First-principles data

r2SCAN meta-GGA run on NiAl [#221], S interstitial migration, rate-limiting transition state for 3D diffusion, S with 2 Ni and 3 Al neighbors finished: closest S-Ni contact = 2.03 angstrom, closest S-Al contact = 2.09 angstrom, separation of the sulfur atom from the closest ideal S-neighboring aluminum lattice site = 1.40 angstrom, jump length of S = 1.34 angstrom
r2SCAN meta-GGA run on sulfur substituted for silicon at the (101) twin boundary in MnP-structured NiSi, areal solute density 0.99 atoms/nm² (remark: a lower structure may exist) finished: min. S-Ni interatomic distance, d_min = 2.17 angstrom, min. S-Si interatomic distance, d_min = 2.74 angstrom, Bader partial charge on the S solute = -0.66 e, expansion normal to the boundary relative to the clean boundary = 0.03 angstrom